Computed values

crystal & case & theory & remark & thermochemical threshold energy at 0 K [eV] \\
\hline
gas-phase ion-pair formation e⁻ + PtCl2(tmeda) → PtCl2⁻ + tmeda⁺ + e⁻ & tmeda: tetramethylethylenediamine & PBE0-D3(BJ)//ωB97X-D3(BJ) & not checked against measurements & 6.62 \\
gas-phase dissociative ionization e⁻ + ScCp2(SH) → ScCp2⁺ + SH + 2 e⁻ & - & ωB97M-V//ωB97X-D3(BJ) & not checked against measurements & 8.97 \\
gas-phase dipolar dissociation e⁻ + Co(CO)$_{2}$(NO)(thf) → Co(CO)$_{2}$(NO)⁻ + THF⁺ + e⁻ & thf: tetrahydrofuran & PBE0-D3(BJ)//ωB97X-D3(BJ) & not checked against measurements & 8.02 \\
gas-phase ion-pair formation e⁻ + ScH(iPr)2 → Sc(iPr)2⁺ (rearranged) + H⁻ + e⁻ & - & B2GP-PLYP-D3(BJ)//ωB97X-D3(BJ) & not checked against measurements & 7.46 \\
gas-phase dissociative electron attachment e⁻ + As(NH2)(NHtBu)2 → As(NHtBu)2 + NH2⁻ & - & ωB97M-V//ωB97X-D3(BJ) & not checked against measurements & 2.30 \\
gas-phase dissociative electron attachment e⁻ + CuF(hfac) → CuF⁻ + hfac & hfac: hexafluoroacetylacetonato & r2SCAN-D4//ωB97X-D3(BJ) & not checked against measurements & 2.18 \\
gas-phase dissociative ionization e⁻ + FeCpMe(CO)2 → FeCp(CO)2 + CH3⁺ + 2 e⁻ & - & B2GP-PLYP-D3(BJ)//ωB97X-D3(BJ) & not checked against measurements; spin-contaminated & 11.86 \\
gas-phase dissociative electron attachment e⁻ + NbHEt4 → NbEt4⁻ (rearranged) + H & - & B2GP-PLYP-D3(BJ)//ωB97X-D3(BJ) & not checked against measurements & 1.73 \\
the gas-phase dissociative ionization e⁻ + CrCpF → CrCp + F⁺ + 2 e⁻ & - & r2SCAN-D4//ωB97X-D3(BJ) & not checked against measurements & 23.25 \\
gas-phase dissociative electron attachment e⁻ + LaH(NMe2)2 → La(NMe2)2 + H⁻ & - & r2SCAN-D4//ωB97X-D3(BJ) & not checked against measurements & 2.13 \\
gas-phase dissociative electron attachment e⁻ + ScH(iPr)2 → ScH(iPr)⁻ + iPr & - & PBE0-D3(BJ)//ωB97X-D3(BJ) & not checked against measurements & 1.96 \\
dissociative ionization of gas-phase CoF(CO)$_{3}$ by electron impact to give Co(CO)$_{3}$⁺ + F + 2e⁻ & - & CCSD(T)//ωB97X-D3(BJ) & not checked against measurements; some of this molecule's thresholds have a large triples correction; a ground state's spin is unsure & 11.58 \\
gas-phase ion-pair formation e⁻ + RuH(hfac)(CO)2 → RuH(hfac)(CO)⁻ + CO⁺ + e⁻ & hfac: hexafluoroacetylacetonato & PBE0-D3(BJ)//ωB97X-D3(BJ) & not checked against measurements & 13.98 \\
gas-phase ion-pair formation e⁻ + CoCp(PH3) → Co(PH3)⁺ + Cp⁻ + e⁻ & - & CCSD(T)//ωB97X-D3(BJ) & not checked against measurements; some of this molecule's thresholds have a large triples correction & 8.44 \\
gas-phase dissociative electron attachment e⁻ + P(SMe)3 → P(SMe)2 + SMe⁻ & - & ωB97M-V//ωB97X-D3(BJ) & not checked against measurements & 0.83 \\
the gas-phase dissociative electron attachment e⁻ + PtCl2(cod) → PtCl(cod)⁻ (rearranged) + Cl & cod: 1,5-cyclooctadiene & B2GP-PLYP-D3(BJ)//ωB97X-D3(BJ) & not checked against measurements & 1.80 \\
gas-phase dissociative electron attachment e⁻ + Pt(OH)(dmap) → Pt(OH)⁻ + dmap & dmap: 1-dimethylamino-2-propoxo & PBE0-D3(BJ)//ωB97X-D3(BJ) & not checked against measurements & 2.21 \\
gas-phase dissociative electron attachment e⁻ + CrCp(CO)2(NO) → Cr(CO)2(NO)⁻ + Cp & - & r2SCAN-D4//ωB97X-D3(BJ) & not checked against measurements; the double hybrid and the other functionals disagree & 3.08 \\
gas-phase dissociative electron attachment e⁻ + SbH2(OtBu) → SbH(OtBu) + H⁻ & - & B2GP-PLYP-D3(BJ)//ωB97X-D3(BJ) & not checked against measurements & 2.10 \\
gas-phase dissociative ionization e⁻ + Sn(dmae)2 → Sn(dmae) + dmae⁺ (rearranged) + 2 e⁻ & dmae: 2-dimethylaminoethoxo & r2SCAN-D4//ωB97X-D3(BJ) & not checked against measurements & 8.74 \\
gas-phase dissociative electron attachment e⁻ + WO2(OMe)2 → WO(OMe)2⁻ + O & - & CCSD(T)//ωB97X-D3(BJ) & not checked against measurements & 6.39 \\
gas-phase dissociative ionization e⁻ + YCl2(NEt2) → YCl2 + NEt2⁺ (rearranged) + 2 e⁻ & - & r2SCAN-D4//ωB97X-D3(BJ) & not checked against measurements & 8.88 \\
gas-phase dissociative ionization e⁻ + Ga(OH)(Me-amd)2 → Ga(Me-amd)2⁺ + OH + 2 e⁻ & Me-amd: N,N'-dimethylacetamidinato & r2SCAN-D4//ωB97X-D3(BJ) & not checked against measurements & 8.73 \\
gas-phase dissociative electron attachment e⁻ + MnCp(CO)(SMe2) → Mn(CO)(SMe2)⁻ (rearranged) + Cp & - & B2GP-PLYP-D3(BJ)//ωB97X-D3(BJ) & not checked against measurements; spin-contaminated & 0.63 \\
gas-phase dissociative electron attachment e⁻ + MoF5(hmds) → MoF4(hmds) + F⁻ & hmds: bis(trimethylsilyl)amido & ωB97M-V//ωB97X-D3(BJ) & not checked against measurements & -0.13 \\
the gas-phase dissociative ionization e⁻ + VCl3(NEt2) → VCl3 + NEt2⁺ (rearranged) + 2 e⁻ & - & r2SCAN-D4//ωB97X-D3(BJ) & not checked against measurements & 8.19 \\
neutral Cl atom loss from gas-phase WCl$_{5}$(thf) on electron-impact ionization, e⁻ + WCl$_{5}$(thf) → WCl$_{4}$(thf)⁺ + Cl + 2 e⁻ & thf: tetrahydrofuran & r2SCAN-D4//ωB97X-D3(BJ) & not checked against measurements & 10.04 \\
gas-phase dissociative electron attachment e⁻ + NbF5(SMe2) → NbF4(SMe2) + F⁻ & - & B2GP-PLYP-D3(BJ)//ωB97X-D3(BJ) & not checked against measurements & 2.03 \\
dissociative electron attachment to gas-phase TeH(NiPr$_{2}$) yielding Te(NiPr$_{2}$)⁻ + H & - & PBE0-D3(BJ)//ωB97X-D3(BJ) & not checked against measurements & 0.92 \\
the gas-phase ion-pair formation e⁻ + WF5(NiPr2) → WF4(NiPr2)⁺ + F⁻ + e⁻ & - & ωB97M-V//ωB97X-D3(BJ) & not checked against measurements & 8.42 \\
gas-phase dissociative ionization e⁻ + Zr(NHtBu)(OMe)3 → Zr(NHtBu)(OMe)2⁺ (rearranged) + OCH3 + 2 e⁻ & - & PBE0-D3(BJ)//ωB97X-D3(BJ) & not checked against measurements & 10.18 \\
gas-phase dissociative ionization e⁻ + InBr3(NCMe) → InBr2(NCMe)⁺ + Br + 2 e⁻ & NCMe: acetonitrile & CCSD(T)//ωB97X-D3(BJ) & not checked against measurements & 9.96 \\